Simulation summary

[r2SCAN] monoclinic Ca2GaRuO6 (P21/c, no. 14), at a temperature of 300 K: cubic anharmonicity of the forces at classical thermal amplitudes as a percentage of the harmonic term = 15, percentage contribution of four-phonon processes to the scattering of heat-carrying phonons = 6, coherence contribution to lattice thermal conductivity in percent = 9
[r2SCAN+SOC] hexagonal Li2O2 (P-62m, no. 189), conduction-band electrons: thermopower at 300 K for a doping level of 1e+18 cm⁻³ = -660 μV/K, thermopower at 300 K for a doping level of 1e+19 cm⁻³ = -462 μV/K, thermopower at 300 K for a doping level of 1e+20 cm⁻³ = -271 μV/K, thermopower at 300 K for a doping level of 1e+21 cm⁻³ = -113 μV/K
[r2SCAN+rVV10] rhombohedral Bi3In3Se8 (R-3m, no. 166): volume per atom = 29.9 Å^3/atom
[r2SCAN+SOC] Aurivillius-phase SrBi2Ta2O9 (Cmc21), holes: thermopower at 600 K for a doping level of 1e+18 cm⁻³ = 812 μV/K, thermopower at 600 K for a doping level of 1e+19 cm⁻³ = 614 μV/K, thermopower at 600 K for a doping level of 1e+20 cm⁻³ = 416 μV/K, thermopower at 600 K for a doping level of 1e+21 cm⁻³ = 218 μV/K
[r2SCAN+rVV10] rhombohedral KTbS2 (R-3m, no. 166), at a temperature of 300 K: frequency ω at which the normalized cumulative κ_L reaches 50% = 65 1/cm, frequency ω at which the normalized cumulative κ_L reaches 90% = 126 1/cm
[r2SCAN] NaCl-type MnN: mean linear CTE at 300 K = 9.7 ppm/K, average linear CTE (300–1000 K) = 11.4 ppm/K, α_L (full QHA, 300 K) = 10.2 ppm/K, Grüneisen parameter γ at 300 K = 1.56, thermal pressure coefficient γ_V at 300 K = 5.7 MPa/K, zero-point volume expansion = 0.87 % of volume
[r2SCAN] CuAl2-type Zr2Ni: T_c using a Morel–Anderson pseudopotential μ* of 0.10 = 5.8 K, T_c using a Morel–Anderson pseudopotential μ* of 0.16 = 3.2 K
[HSE06+SOC] monoclinic Cu2ZnSiTe2Se2 (C2, no. 5), conduction-band electrons: thermopower at 300 K for a doping level of 1e+18 cm⁻³ = -300 μV/K, thermopower at 300 K for a doping level of 1e+19 cm⁻³ = -163 μV/K, thermopower at 300 K for a doping level of 1e+20 cm⁻³ = -68 μV/K